ordered Mg0.25Zn0.75O [#8] by r2SCAN → formation energy per atom -1.95 eV per atom
LiNb2O5 [#12] by HSE06 → formation energy per atom -2.58 eV per atom
cubic yttria [#206] by r2SCANh → formation energy per atom -3.89 eV per atom; vs experimental value: formation enthalpy -1905.3 kJ/mol (298 K)
NbSn [P63/mmc] by r2SCAN → formation energy per atom 0.25 eV per atom
In3GaO6 [R-3] by r2SCAN+rVV10 → formation energy per atom -1.95 eV per atom
NaTaN2 [#227] by r2SCAN+rVV10 → formation energy per atom -1.10 eV per atom
Cd4SiSe6 [#9] by r2SCAN+rVV10 → formation energy per atom -0.68 eV per atom
Mg2PbSiP4 [I-4] by r2SCAN → formation energy per atom -0.37 eV per atom
Zr2NiGe2 [#12] by r2SCAN → formation energy per atom -0.85 eV per atom
ordered Hf0.875Zr0.125O2 [#1] by r2SCAN → formation energy per atom -3.77 eV per atom
AgCd2AlTe4 [#121] by HSE06+D3 → formation energy per atom -0.43 eV per atom
Pt3Te2 [#155] by r2SCAN → formation energy per atom -0.26 eV per atom